Computed values

Crystal & Space group & System & Functional & Remark & Result \\
\hline
pristine monoclinic ZrO$_2$(-111) & - & etch step *ZrBr + HBr(g) → *ZrBr-Br + H (on 1 O), where Br is shared with Zr (HBr splitting its H-Br bond; once the site has reacted with 1 HBr), periodic surface cell, 1.33 nm² in area & r2SCAN+rVV10 & other bonds change too; the product isn't quite the equation's & ZPVE correction to ΔE$_{rxn}$ (product relative to separated reactants) 0.14 eV \\
(2×1)-reconstructed Ge(100) surface with each dimer atom capped by a single Br & - & etch step (*Ge)2(*GeBr)GeBr + H(g) → (*Ge)(*GeBr)GeHBr + *Ge• (H• breaking the Ge-Ge back bond), simulation box with 1.28 nm² in-plane area & r2SCAN+rVV10 & - & change in outward dipole moment per cell from the initial surface to the adsorbed products 0.02 e Å \\
a-Ga$_2$O$_3$ & - & O atom (bonded to 3 Ga; 2.61 Å from the defect) at an O vacancy holding one H (charge -1; as H on metal; the missing O was bonded to 3 Ga; nearest metals Ga at 1.7 Å, Ga at 1.7 Å, Ga at 2.0 Å, Ga at 3.3 Å and Ga at 3.3 Å) & DFT (r2SCAN) & not checked against measurements; a learned potential made the glass; metals trap two of the electrons; without the cell's charged background, about 0.2 eV higher per unit of positive charge; with the core hole its sign may differ & O 1s binding energy shift in the initial-state approximation, relative to the O mean in the pristine film 0.03 eV; O 1s binding energy shift without final-state effects, relative to the same atom in the absence of the defect -0.17 eV \\
alpha-cristobalite SiO$_2$ (101) surface carrying 4.9 × 10¹⁴ single silanols/cm² & - & band of the rock of CH3 bonded to N (the 3rd highest in wavenumber of 3 such; 2 modes per cell) at the reacting site before the step O-Hf(C5H5)(NMe2)(OH)* + H2O → O-Hf(C5H5)(OH)2* + HNMe2 (earlier: HfCp(NMe2)3 binds at O-H and loses NMe2 as HNMe2, then H2O replaces the grafted group's NMe2 with OH, releasing HNMe2), computational cell 1.6 nm² in area & r2SCAN+rVV10 & such values missed their lab check in r2SCAN+rVV10 & intensity-weighted mean harmonic frequency 1077 1/cm; harmonic freq. (deuterated, H → D) 832 1/cm \\
amorphous indium gallium zinc oxide with an atomic ratio of In:Ga:Zn = 3:1:1 & - & O atom (bonded to 2 In and 1 Ga; to 3 In and 1 Ga without the defect; 1.44 Å from the defect) at interstitial H (charge -1; as a hydroxyl; nearest metals Zn at 2.3 Å, In at 2.5 Å, Zn at 2.5 Å, In at 2.7 Å and In at 3.0 Å) & HSE06 on r2SCAN geometries & such values missed their lab check; a learned potential made the glass; metals trap two of the electrons, and in HSE06 such forms are almost never as stable as charge +1 & ¹⁷O NMR quadrupolar coupling parameter C_Q 2.77 MHz \\
wurtzite GaN alloyed with Be and Zr at 4.17% and 4.17% of the cation sites, respectively & - & zero stress, single Ga$_{44}$Be$_2$Zr$_2$N$_{48}$ SQS, monodomain state & DFT-PBEsol & not checked against measurements & C11 329 GPa; C12 128 GPa; C13 99 GPa; C33 357 GPa; C44 87 GPa \\
a-GaZnO (Ga:Zn = 1:5) & - & Zn atom (bonded to 4 O; 3.29 Å from the defect) at an O vacancy with one H 2.3 Å away (charge -1; as H on metal; the missing O was bonded to 1 Ga and 3 Zn; the metals nearest to the vacant site are Zn at 1.3 Å, Ga at 1.5 Å, Zn at 2.0 Å, Zn at 2.4 Å and Zn at 3.5 Å) & DFT (r2SCAN) & not checked against measurements; a learned potential made the glass; metals trap two of the electrons, and in HSE06 such forms are almost never as stable as charge +1; without the cell's charged background, about 0.2 eV higher per unit of positive charge; with the core hole its sign may differ & Zn 1s binding energy shift in the initial-state approximation, relative to the Zn mean in the pristine film 0.01 eV; Zn 1s binding energy shift without final-state effects, relative to the same atom in the absence of the defect 0.05 eV \\
bare, unpassivated (100) TiN & - & C atom (bonded to H, 2 C and Hf; one of 10 alike) of intact adsorbed HfCp2Cl2, coverage 0.86 × 10¹⁴ cm⁻² & r2SCAN ΔSCF on r2SCAN+rVV10 geometries & its lab check passed, but had no case like this; the hole is probably overscreened in this small cell; a charge-transfer final state, so the main line may lie higher & C 1s binding energy (referenced to the Fermi level, calibrated to one measured line) 285.39 eV \\
rutile TiO2 & P42/mnm & Co on Ti's site, net spin 3 μB at charge +2 and 2 μB at charge +1 & hybrid DFT (HSE06) & the same atoms are lower as another defect; one charge is never the lowest (negative U); depends on the cell's size; such energies were too low in their lab check & E$_{em}$ for electron capture at q = +2 (vertical, if radiative) 1.77 eV \\
SiHCl$_3$* dissociation to SiCl$_3$* + H* on the Ru/Si termination of CsCl-type RuSi(110), O-precovered at 12.3 nm⁻² & - & slab area 0.97 × 10⁻¹⁴ cm² per cell & optB88-vdW//rev-vdW-DF2 & the same calculation in rev-vdW-DF2 missed its lab check on clean surfaces' barriers; the surface itself rearranges; the layer rearranges into a lower form than its reference; the layer has a lower arrangement that the search missed; the barrier may be too high, as the path starts above the reactants' lowest state; counts from the reactant's rearranged layer; the top may be too high, as its layer is in a higher form than the reactant's; the search may have missed a lower arrangement of the layer; may include a further rebuilding of the surface & transition-state energy relative to the adsorbed reactant 1.91 eV \\
polar orthorhombic (Pca21) Hf$_{0.5}$Zr$_{0.5}$O$_2$ with Ti on 12.5% of the cation sites & - & (111) film, in-plane biaxial strain +2%, a single quasi-random Hf$_{14}$Zr$_{14}$Ti$_4$O$_{64}$ configuration & DFT (r2SCAN) & not checked against measurements & average clamped static dielectric constant 35.2; ε$_{zz}$^S (static, z along the film normal) 38.0; average high-frequency dielectric constant ε$_∞$ 5.01; ε$_a$ at fixed strain (static, long axis) 22.9; static dielectric constant along b at fixed strain 37.9; static k value along the polar c axis at fixed strain 44.8 \\
tetragonal STO & - & Mn$_{\mathrm{Ti}}$ center, total magnetic moment 3 μB for q = 0 and 4 μB for q = -1 & HSE06 + one-dimensional multiphonon theory & the carrier changes its orbital on the way; depends on the cell's size; may include a distortion of the host itself; from an extrapolated curve; such values missed their lab check badly, and real capture can be far faster & direct multiphonon electron capture cross-section at 300 K, charge state 0 3e-16 cm²; direct multiphonon electron capture cross-section at 150 K, charge state 0 4.7e-16 cm²; direct multiphonon electron capture cross-section at 450 K, charge state 0 2.2e-16 cm²; electron capture coefficient C$_n$ at 300 K by direct multiphonon capture, initial charge state 0 3.5e-09 cm³/s; activation energy of the electron capture cross-section near 300 K, charge state 0 -0.02 eV \\
w-aluminum nitride & - & Ca$_{\mathrm{Al}}$-Li$_{\mathrm{Al}}$, most stable configuration of each charge state & hybrid DFT (HSE06) & not checked against measurements & lowest diagonal component of the elastic dipole tensor in its principal axes, for charge state -2 and a Fermi level at the valence band edge (positive if it swells the crystal) 1.4 eV; P$_2$ (principal elastic dipole components ordered P$_1$ ≤ P$_2$ ≤ P$_3$, positive = expansive), q = -2, E$_F$ = E$_{VBM}$ 31.2 eV; highest principal component of the elastic dipole tensor, P$_{max}$ (charge state -2, Fermi level at the valence band maximum, positive for expansion of the host) 31.8 eV \\
interstitial Si near the interface of Si4O5N2 on Si(001) & - & d = 1.6 Å into Si from interface 1, 5-fold Si coordination for q = +2, 4-fold for q = -1 & TASK & one site in one model; the defect moves or rebonds away from this site; the same calculation in HSE06 missed its lab check & defect level (+1/0) above E$_V$ of silicon 0.04 eV \\
the reaction CHCNH* → CCNH* + H* on Pt(111) & - & - & harmonic transition-state theory on r2SCAN+rVV10//rev-vdW-DF2 & the same calculation in rev-vdW-DF2 missed its lab check on barriers & log10 k$_{fwd}$ (s⁻¹) at 200 °C 6.6; log10 k$_{fwd}$ (s⁻¹) at 300 °C 7.8; log10 k$_{fwd}$ (s⁻¹) at 400 °C 8.7; log10 k$_b$ (s⁻¹ per site, unit coverages) at 300 °C 6.0 \\
Sb diffusing along the (11-22)[1-100] STGB of hcp Ru & - & - & DFT (r2SCAN) & this method missed its lab check & activation energy Q for diffusion parallel to [1-100], incl. any defect formation 3.90 eV; activation energy Q for diffusion parallel to [11-2-3], incl. any defect formation 3.55 eV; minimum activation energy over directions, referenced to bulk diffusion -1.19 eV; minimum Q$_{gb}$ plus segregation energy, relative to lattice diffusion -1.73 eV \\